Calculated properties

zinc silicate-V (Imma, No. 74) by r²SCAN (remark: without LO-TO splitting) -> top optical phonon 916 cm⁻¹
Sr2Cu3O4Br2 (I4/mmm) by PBEsol+U (remark: without LO-TO splitting) -> top optical phonon 599 cm⁻¹
Ca₂SiO₃Cl₂ (I4/m, No. 87) by r²SCAN (remark: without LO-TO splitting) -> top optical phonon 1068 cm⁻¹
Ag₂MgGeS₄ (I4̄, No. 82) by r²SCAN (remark: without LO-TO splitting) -> top optical phonon 375 cm⁻¹
Sr₃BiN (P6₃/mmc, No. 194) by r²SCAN+rVV10 (remark: without LO-TO splitting) -> top optical phonon 532 cm⁻¹
Sr₂InTaO₆ (C2/m, No. 12) by r²SCAN (remark: without LO-TO splitting) -> top optical phonon 823 cm⁻¹
Rb₂HfBrCl₅ (I4mm, No. 107) by r²SCAN+rVV10 (remark: without LO-TO splitting) -> top optical phonon 330 cm⁻¹
CaMgAu (Pnma, No. 62) by r²SCAN (remark: without LO-TO splitting) -> top optical phonon 242 cm⁻¹
InNb₃O₉ (P2₁, No. 4) by r²SCAN (remark: without LO-TO splitting) -> top optical phonon 958 cm⁻¹
CoW₂Cl₁₀ (Cc, No. 9) by r²SCAN+U+rVV10 (remark: without LO-TO splitting) -> top optical phonon 387 cm⁻¹
Ba₂SrIrO₆ (Fm3̄m, No. 225) by PBEsol+U (remark: without LO-TO splitting) -> top optical phonon 740 cm⁻¹
VSb₂Se₄ (C2/m, No. 12) by r²SCAN+rVV10 (remark: without LO-TO splitting) -> top optical phonon 244 cm⁻¹
NZP-type CdZr₄(PO₄)₆ by r²SCAN (remark: without LO-TO splitting) -> top optical phonon 1248 cm⁻¹
Ba3V2O3S4 (P63) by r²SCAN (remark: without LO-TO splitting) -> top optical phonon 848 cm⁻¹
Mg3(BO3)F3 (P63/m) by r²SCAN (remark: without LO-TO splitting) -> top optical phonon 1354 cm⁻¹
SrFeN₃ (Cmcm, No. 63) by r²SCAN+U (remark: has imaginary modes; without LO-TO splitting) -> top optical phonon 1627 cm⁻¹
Ba₂InAlO₅ (Imma, No. 74) by r²SCAN (remark: without LO-TO splitting) -> top optical phonon 818 cm⁻¹
LuMoO₄ (C2/c, No. 15) by PBEsol+U (remark: without LO-TO splitting) -> top optical phonon 795 cm⁻¹
tungsten difluoride dioxide (Pmc2₁, No. 26) by r²SCAN+rVV10 (remark: has imaginary modes; without LO-TO splitting) -> top optical phonon 1044 cm⁻¹
CuZn(OH)₃Cl (P2₁/m, No. 11) by r²SCAN+rVV10 (remark: without LO-TO splitting) -> top optical phonon 3660 cm⁻¹
La₃InS₆ (Cmc2₁, No. 36) by r²SCAN+rVV10 (remark: without LO-TO splitting) -> top optical phonon 336 cm⁻¹
In6TeO12 (R-3) by r²SCAN (remark: without LO-TO splitting) -> top optical phonon 725 cm⁻¹
HgBeTe₂ (Cm, No. 8) by r²SCAN+rVV10 (remark: without LO-TO splitting) -> top optical phonon 455 cm⁻¹
Cu₂PO₄ (P1̄, No. 2) by PBEsol+U (remark: without LO-TO splitting) -> top optical phonon 1138 cm⁻¹